DFT results

According to BEEF-vdW, IrV₆Ge (#200) has a DOS near EF (about ±0.4 eV) of 1.089 states/eV per atom.
According to DFT-r2SCAN, the Ga₂Au₈Sc(010) surface (#2) (film thickness 9.8 Å) has a DOS near EF (about ±0.2 eV) of 0.316 states/eV per atom.
According to DFT-r2SCAN, tin incorporated on the arsenic sublattice (Sn_As) in NaRb₂As (#194) (1 in every 8 substituted) has an a-axis length of 5.501 Å, a lattice parameter c of 11.27 Å, an average distance from the impurity site to the 3 nearest atoms of 3.297 Å and a relative variation of the volume per atom of 2.800 %.
At the DFT-r2SCAN level, B substituting for C (next to 6 Ti) in Ti3TaC2As2 (P3m1) (1 in 8) shows a substitution energy of 0.95 eV.
At the r2SCAN+rVV10 level, the orthorhombic ruthenium diboride(100) surface (film thickness 4.3 Å) shows a work function of 4.96 eV.
According to MACE-MPA-0 (machine-learned potential), Ta₂Mn₂O₇ (#12) (remark: not the ground state) has a compression modulus of 102 GPa.
At the DFT-HSE06 level, Pt substituting for Ni (site 2 of 2) in α-NiMoO4 (C2/m) (1 in 4) shows a calculated largest energy gap near the Fermi level of 2.636 eV, a calculated highest occupied to lowest unoccupied eigenvalue gap of 2.636 eV, a net μ_spin per cell of 6 Bohr magnetons and a maximum atom-resolved spin moment of 1.730 Bohr magnetons. When undoped NiMoO4 (C2/m) is measured, the band gap is 2.2 eV.
At the DFT-r2SCAN level, the Ni₆Pt₅Mn(010) surface (#65) (film thickness 11.2 Å) (remark: doubtful) shows a surface energy γ of 2.13 J/m².
According to DFT-PBEsol, a neutral Co-on-Al antisite (next to 6 Al and 4 Co) in ScCo4Al8 (I4/mmm) (26-atom cell, from the pure elements) (remark: doubtful: it relaxed to a cell whose proportions differ from the given one's by over 8%) has a formation enthalpy of 0.47 eV.
At the DFT-PBEsol level, antimony incorporated on the tin sublattice (Sb_Sn) (4-fold site) in Sn₃Mg₄Sr₂Ge (#21) (1 in every 9 substituted) shows a substitution energy of -0.30 eV.
According to DFT-r2SCAN, Bi₂Mg₂NaRb (#99) has an a-axis length of 4.816 Å and a lattice parameter c of 8.757 Å.
According to DFT (LDA), iron incorporated on the aluminum sublattice (Fe_Al) in γ-titanium monoaluminide (1 in every 16 substituted) (remark: doubtful: it includes the strain energy of another functional's geometry) has a substitution energy of 0.44 eV.
At the PBEsol+D3(BJ) level, Cd substituting for In (next to 3 P and 1 Sb) in In3Al3P5Sb (Pm) (1 in 6) shows a calculated highest occupied to lowest unoccupied eigenvalue gap of 0.000 eV.
At the r2SCAN+SOC level, a neutral gallium vacancy (V_Ga) in Ga₂AgRh₂ (#127) (30 atoms per supercell, pure elements as reference) (remark: doubtful: it includes the strain energy of another functional's geometry) shows a formation enthalpy of 2.61 eV.
According to DFT-HSE06, the AlAg₂Y(110) surface (#225) (film thickness 11.9 Å) has a work function of 3.58 eV.
At the rMS-RPBEl level, CaSn2 (R-3m) shows a DOS near EF (about ±0.4 eV) of 0.206 states/eV per atom.
At the r2SCAN+rVV10 level, RuMnCaGe₂ (#119) shows a DOS near EF (about ±0.4 eV) of 0.435 states/eV per atom, a spin polarization near the Fermi level of -13.71 % and a maximum atom-resolved spin moment of 3.456 Bohr magnetons.
According to SevenNet-l3i5 (machine-learned potential), Sc6PdSi2 (P-62m) has a volume of 20.6 Å3/atom.
According to DFT-HSE06, V₂TiBaO₈ (#164) has a calculated energy band gap of 3.83 eV.
According to DFT-PBEsol, a slab model of the (100) surface of Zn₃AuCa (thickness ~8 Å, Ag replacing the outermost Au atoms) has a work function of 3.65 eV.
At the PET-OMat-S (machine-learned potential) level, a neutral aluminum vacancy (V_Al) (site 1 of 3) in Al₅Rh₆Ti (#65) (36 atoms per supercell, pure elements as reference) shows a formation enthalpy of 1.93 eV.
According to AM05, the In₃Ag(112̄0) surface (#187) (film thickness 4.8 Å) has a work function of 3.94 eV.
According to MS0, the SnPd₂La₂(101) surface (#127) (film thickness 12.2 Å) has a DOS near EF (about ±0.2 eV) of 0.603 states/eV per atom.
According to WC, a slab model of the (0001) surface of Ru₂Mo (thickness ~13 Å, Fe replacing the outermost Ru atoms) has a net magnetization of 0.83 Bohr magnetons per atom.